DFT-PBE predicts that a free-standing 2D crystal of Sb4Se3Te3 (+1.5% biaxial strain in its plane) (remark: doubtful: the gap is so narrow that the bands may be inverted) has a me* of 0.11 m₀.

DFT-PBEsol predicts that Sr2HfSnO6 (space group #87) has a me* of 0.38 m₀.

DFT-PBE gives Na2TaNbO6 (space group #123) (-3% biaxial strain in the (001) plane) (remark: doubtful) a me* of 0.37 m₀.

DFT-PBEsol gives SiO2 (space group #180) (+3% biaxial strain in the (0001) plane, other dimensions held) a me* of 0.51 m₀. Experimentally, SiO2 (amorphous) has an electron mass of 0.5 m_e (film, tunnelling effective mass, thermally grown thin oxide, Fowler-Nordheim tunnelling).